First-principles data

Calculations on BeZn2S3 (R3m) with HSE06 yield a calculated E$_{g}$ (direct) of 4.098 eV.

Calculations on NiIrBa$_{2}$O$_{6}$ (Fm$\bar{3}$m) with HISS yield a total magnetic moment per atom of 0.50 Bohr magnetons per atom.

With r2SCAN, we obtain for TiCo2Pt (P4/mmm) (-0.75% biaxial strain in the (001) plane) (remark: doubtful; without LO-TO splitting) a top zone-centre optical mode of 263 cm-1.

Calculations on Bi$_{2}$GeO$_{5}$ (Cmc2$_{1}$) (+1% equibiaxial strain in (001)) with LDA yield a calculated electronic band gap of 2.43 eV. Experimentally, Bi2GeO5 (orthorhombic, Cmc21) has an optical gap of 3.35 eV (powder, nanostructure, from absorption edge near 370 nm, nanosheet microflowers, UV-vis diffuse reflectance).

Calculations on Ti2Co (I4/mcm) (on the lattice of Zr2Co) with PBEsol yield a lowest q = 0 optical phonon frequency ν$_{opt}$ (minus sign if imaginary) of -66.82 cm-1.

With WC, we obtain for B2 PdCu (Pm-3m) a DOS within ~0.2 eV of E$_{F}$ of 0.965 states/eV per atom and an avg. Fermi velocity v$_{F}$ of 3.178 10⁵ m/s.

With PBEsol, we obtain for CuLaSr$_{2}$ (P4mm) (remark: without LO-TO splitting) a top zone-centre optical mode of 111 cm-1.

With SOGGA, we obtain for Ga$_{2}$Ni$_{2}$ScLa (P$\bar{3}$m1) (in the unit cell of LaScNi$_{2}$Sn$_{2}$) a calculated electronic band gap of 0.00 eV.

Calculations on WAs$_{2}$ (C2/m) with HSE06 yield a calculated electronic band gap of 0.00 eV.

With SevenNet-0 (machine-learned potential), we obtain for Ag$_{2}$BeGeO$_{4}$ (I$\bar{4}$) an elastic stiffness coefficient c$_{44}$ of 27.21 GPa, a Poisson's ratio (Hill) of 0.386, a speed of sound (longitudinal, polycrystalline) of 4.891 km/s, an aggregate shear-wave velocity V$_{S}$ of 2.111 km/s and a Debye characteristic temperature from elastic data of 308.4 K.

Calculations on VMgO$_{3}$ (Cmcm) (-0.8% equibiaxial strain in (100)) with PET-OMat-S (machine-learned potential) (remark: without LO-TO splitting) yield a top zone-centre optical mode of 964 cm-1.

With PBEsol, we obtain for LaLiNCl (R3m) a calculated electronic band gap of 2.03 eV.

With mBEEF, we obtain for CoAuAg$_{2}$O$_{4}$ (Pm) (in the unit cell of Na$_{2}$AuCoO$_{4}$) a largest local spin magnetic moment μ$_{spin}$ of 1.585 μ_B.

With DD-r2SCANH+SOC, we obtain for Ti4Pt4In2BiSb (I-4) a calculated electronic band gap of 1.06 eV.

Calculations on YLiRb$_{2}$F$_{6}$ (Fm$\bar{3}$m) with LDA yield an atomic volume of 14.3 Å³ per atom.

Calculations on In$_{2}$Ba$_{3}$O$_{6}$ (I4/mmm) ([110] axis strained uniaxially by +2%) with HSE06 yield a calculated E$_{g}$ (direct) of 2.705 eV.